{"compound": "ZrSeTe", "space_group": "R3m", "method": "PBE+D3(BJ)", "average electron speed at the Fermi level [10⁵ m/s]": 2.232}
{"compound": "Ag2Th", "space_group": "P6/mmm, No. 191", "method": "r²SCAN", "average electron speed at the Fermi level [10⁵ m/s]": 4.557}
{"compound": "Au3Cu", "space_group": "Pm-3m, No. 221", "method": "PBE+D3", "average electron speed at the Fermi level [10⁵ m/s]": 9.097}
{"compound": "Janus PtSSe", "space_group": "P3m1, No. 156", "method": "LDA", "average electron speed at the Fermi level [10⁵ m/s]": 4.345}